Simulation summary

[r2SCAN ΔSCF on r2SCAN+rVV10 geometries] gaseous methyltrioxorhenium (ReO3Me), Re atom (bonded to 3 O and C), gas phase, single molecule (remark: its lab check passed, but lacked some of these elements; its calibration, in a metal, may not carry over; less sure for a transition metal in a compound): core-level Re 4f7/2 binding energy (from the vacuum level, calibrated to one measured line) = 52.90 eV